{"formula": "clean W(110)", "case": "reaction [C3H7O]* + HfCl4 → Cl* + [C3H7O]HfCl3 at a full inhibitor layer of isopropanol (bound by iPrOH → C3H7O* + ½ H2; 4.0 per nm²), 1.48 nm² cell, gas at 10 Pa", "xc": "transition-state theory on optB88-vdW//r²SCAN+rVV10", "remark": "not checked against measurements; a higher saddle may lie on the way; an unconfirmed saddle; with estimated vibrations", "log10 of the rate constant of the reaction from the adsorbed state in s⁻¹ (250 °C)": -0.5}
{"formula": "amorphous MoO3 with an OH density of 4.1 nm⁻², as a model of native Mo oxide", "case": "reaction O-[C6H11]* + Ru(EtCp)2 → O-Ru(EtCp)* + [C6H11]EtCp (Ru(EtCp)2 = bis(ethylcyclopentadienyl)ruthenium) at a full inhibitor layer of 3-hexyne (bound by hexyne + H* → C6H11*; 2.7 per nm²), less one molecule per cell,, 1.46 nm² cell, gas at 10 Pa", "xc": "transition-state theory on rev-vdW-DF2//r²SCAN+rVV10", "remark": "not checked against measurements; one patch of a glass that a learned potential made; with estimated vibrations", "log10 of the rate constant of the reaction from the adsorbed state in s⁻¹ (250 °C)": -21.4}
{"formula": "clean Mo(110)", "case": "reaction Ru(tmm)(CO)3 → Ru(tmm)(CO)2* + CO* (Ru(tmm)(CO)3 = tricarbonyl(trimethylenemethane)ruthenium) at a full inhibitor layer of butanal (bound by butanal → C4H7O* + ½ H2; 5.9 per nm²), less one molecule per cell,, 1.54 nm² cell, gas at 10 Pa", "xc": "transition-state theory on r²SCAN+rVV10", "remark": "not checked against measurements; from a constrained structure, not a true saddle; the inhibitors move aside, over an unknown barrier; the top may be a constrained point on the way into the layer; the top may be too high; with estimated vibrations", "log10 of the rate constant of the reaction from the adsorbed state in s⁻¹ (250 °C)": -7.3}
{"formula": "amorphous Al2O3 with 7.2 OH per nm²", "case": "reaction O-[C5H10F3Si]* + MoCl5 → O-MoCl4* + [C5H10F3Si]Cl at a full inhibitor layer of (dimethylamino)dimethyl(3,3,3-trifluoropropyl)silane (bound by SiMe2(C2H4CF3)(NMe2) + H* → SiC5H10F3* + C2H7N; 1.8 per nm²), 1.11 nm² cell, gas at 10 Pa", "xc": "transition-state theory on r²SCAN+rVV10", "remark": "not checked against measurements; a higher saddle may lie on the way; an unconfirmed saddle; one patch of a glass that a learned potential made; other bonds change too; the slab has a lower form; with estimated vibrations", "log10 of the rate constant of the reaction from the adsorbed state in s⁻¹ (400 °C)": 3.1}
{"formula": "non-crystalline HfO2 with 6.7 surface OH groups per square nanometer", "case": "reaction O-H* + HfCl4 → O-HfCl3* + HCl at a full inhibitor layer of 1,2,4-triazole (bound by triazole + OH* → C2H2N3* + H2O; 4.2 per nm²), 1.19 nm² cell, gas at 10 Pa", "xc": "transition-state theory on rev-vdW-DF2//r²SCAN+rVV10", "remark": "not checked against measurements; from a constrained structure, not a true saddle; one patch of a glass that a learned potential made; with estimated vibrations", "log10 of the rate constant of the reaction from the adsorbed state in s⁻¹ (250 °C)": -12.0}
{"formula": "hydroxylated m-ZrO2(-111) surface (4.5 bridging OH/nm²)", "case": "reaction Ru(tmm)(CO)3 → Ru(tmm)(CO)2* + CO (Ru(tmm)(CO)3 = tricarbonyl(trimethylenemethane)ruthenium) at a full inhibitor layer of ethanol (bound by EtOH + OH* → C2H5O* + H2O; 4.5 per nm²), 1.33 nm² cell, gas at 10 Pa", "xc": "transition-state theory on optB88-vdW//r²SCAN+rVV10", "remark": "not checked against measurements; a higher saddle may lie on the way; from a constrained structure, not a true saddle; the constraint may raise the top; with estimated vibrations", "log10 of the rate constant of the reaction from the adsorbed state in s⁻¹ (250 °C)": -20.3}
{"formula": "clean TiN(100) surface", "case": "reaction [C2H5O]* + Ru(chd)(CO)3 → [C2H5O]Ru(chd)(CO)2* + CO (Ru(chd)(CO)3 = tricarbonyl(1,3-cyclohexadiene)ruthenium) at a full inhibitor layer of ethanol (bound by EtOH → C2H5O* + ½ H2; 6.7 per nm²), less one molecule per cell,, 1.78 nm² cell, gas at 10 Pa", "xc": "transition-state theory on optB88-vdW//r²SCAN+rVV10", "remark": "not checked against measurements; from a constrained structure, not a true saddle; with estimated vibrations", "log10 of the rate constant of the reaction from the adsorbed state in s⁻¹ (250 °C)": -24.6}
{"formula": "bare Cu(111)", "case": "reaction Ru(tmm)(CO)3 → Ru(tmm)(CO)2* + CO* (Ru(tmm)(CO)3 = tricarbonyl(trimethylenemethane)ruthenium) at a full inhibitor layer of 1-octanethiol (bound by OctSH → C8H17S* + ½ H2; 6.1 per nm²), less one molecule per cell,, 1.48 nm² cell, gas at 10 Pa", "xc": "transition-state theory on optB88-vdW//r²SCAN+rVV10", "remark": "not checked against measurements; a higher saddle may lie on the way; an unconfirmed saddle; the inhibitors move aside, over an unknown barrier; with estimated vibrations", "log10 of the rate constant of the reaction from the adsorbed state in s⁻¹ (250 °C)": -21.3}
{"formula": "OCH3-covered SiO2(101) in the α-cristobalite phase with an areal density of 4.9 OCH3/nm²", "case": "reaction MoCl5 → MoCl4* + Cl* (opening one of the surface's Si-O bonds), 1.63 nm² cell, gas at 10 Pa", "xc": "transition-state theory on optB88-vdW//r²SCAN+rVV10", "remark": "r2SCAN+rVV10 missed its lab check on sticking probabilities; a lower path may exist; with estimated vibrations", "log10 of the rate constant of the reaction from the adsorbed state in s⁻¹ (250 °C)": -16.6}
{"formula": "clean Ru(0001)", "case": "reaction [C5H6O2]H* + HfCpCl3 → [C5H6O2]Hf(C5H5)Cl2* + HCl (HfCpCl3 = trichloro(cyclopentadienyl)hafnium) at a full inhibitor layer of acetylacetone (enol) (bound by Hacac → C5H7O2* + ½ H2; 2.5 per nm²), 1.57 nm² cell, gas at 10 Pa", "xc": "transition-state theory on optB88-vdW//r²SCAN+rVV10", "remark": "not checked against measurements; from a constrained structure, not a true saddle; the products lie above the transition state; with estimated vibrations", "log10 of the rate constant of the reaction from the adsorbed state in s⁻¹ (250 °C)": 5.5}
{"formula": "Si0.5Ge0.5(100) with OH on each dimer's Si and H on its Ge, on alternate sides of the row", "case": "reaction O-[C3H9Si]* + HfCl4 → O-HfCl3* + [C3H9Si]Cl at a full inhibitor layer of (dimethylamino)trimethylsilane (bound by SiMe3(NMe2) + H* → SiC3H9* + C2H7N; 3.3 per nm²), less one molecule per cell,, 1.22 nm² cell, gas at 10 Pa", "xc": "transition-state theory on rev-vdW-DF2//r²SCAN+rVV10", "remark": "not checked against measurements; one random arrangement of the alloy; with estimated vibrations", "log10 of the rate constant of the reaction from the adsorbed state in s⁻¹ (250 °C)": -7.8}
{"formula": "H/4H-SiC(0001) (one H on every first-layer Si)", "case": "reaction Si-H* + Hf(NEtMe)4 → Si-NEtMe* + HfH(NEtMe)3 (Hf(NEtMe)4 = tetrakis(ethylmethylamido)hafnium), 1.56 nm² cell, gas at 10 Pa", "xc": "transition-state theory on rev-vdW-DF2//r²SCAN+rVV10", "remark": "this method missed its lab check on sticking probabilities; a lower path may exist; on the hexagonally stacked one of this polytype's two terraces; with estimated vibrations", "log10 of the rate constant of the reaction from the adsorbed state in s⁻¹ (250 °C)": -16.2}
{"formula": "clean Co(0001)", "case": "reaction Hf(NEtMe)4 → Hf(NEtMe)3* + NEtMe* (Hf(NEtMe)4 = tetrakis(ethylmethylamido)hafnium), 1.47 nm² cell, gas at 10 Pa", "xc": "transition-state theory on optB88-vdW//r²SCAN+rVV10", "remark": "r2SCAN+rVV10 missed its lab check on sticking probabilities; from a constrained structure, not a true saddle; with estimated vibrations", "log10 of the rate constant of the reaction from the adsorbed state in s⁻¹ (250 °C)": 12.9}
{"formula": "OH-covered wurtzite CoO(0001) (5.7 bridging OH/nm²) as a model for the native oxide on Co", "case": "reaction MoO2Cl2 → MoO2Cl* + Cl* at a full inhibitor layer of acetylacetone (enol) (bound by Hacac + OH* → C5H7O2* + H2O; 2.8 per nm²), 1.40 nm² cell, gas at 10 Pa", "xc": "transition-state theory on HSE06-D3(BJ)//r²SCAN+rVV10", "remark": "not checked against measurements; a lower path may exist; from a constrained structure, not a true saddle; its electronic state is in doubt; the top may be a constrained point on the way into the layer; with estimated vibrations", "log10 of the rate constant of the reaction from the adsorbed state in s⁻¹ (400 °C)": -4.8}
{"formula": "clean c-TaN(100), distorted", "case": "reaction Ru(chd)(CO)3 → RuC9H8O3* (in which its C bonds to the surface's N; Ru(chd)(CO)3 = tricarbonyl(1,3-cyclohexadiene)ruthenium), 1.54 nm² cell, gas at 10 Pa", "xc": "transition-state theory on rev-vdW-DF2//r²SCAN+rVV10", "remark": "this method missed its lab check on sticking probabilities; a structure isn't fully relaxed; its electronic state is in doubt; the ideal slab's distortion is peculiar to this cell; with estimated vibrations", "log10 of the rate constant of the reaction from the adsorbed state in s⁻¹ (250 °C)": 1.5}
{"formula": "Si(100)-(2×1), with one H on each dimer atom, carrying the product of Si-H* + Ru(tmm)(CO)3 → Si-Ru(CO)3(tmm·H)*", "case": "reaction Ru(CO)3(tmm·H)* + H2 → Ru(CO)2(tmm·H)(H2)* + CO, 1.18 nm² cell, gas at 10 Pa", "xc": "transition-state theory on HSE06-D3(BJ)//r²SCAN+rVV10", "remark": "not checked against measurements; from a constrained structure, not a true saddle; the precursor's own reaction is doubtful; with estimated vibrations", "log10 of the rate constant of the reaction from the adsorbed state in s⁻¹ (250 °C)": -2.7}